- bare, unpassivated (110) InP, S atom (in SH; bonded to H, and to In of the surface) of the adsorbed product of the step H2S → SH* + H* (H2S dissociates at a bond to H), 0.68 nm⁻² coverage: r2SCAN ΔSCF on r2SCAN+rVV10 geometries (remark: not checked against measurements; the product may have lower forms) EB(S 2p3/2) − EB(S 2p3/2 of S bonded to 2 H in gas-phase H2S) -4.11 eV, initial-state component of the S 2p3/2 binding energy shift with respect to S coordinated by 2 H atoms in gaseous H2S -0.99 eV, final-state term of ΔBE(S 2p3/2) vs. gas-phase H2S (reference S bonded to 2 H) -3.12 eV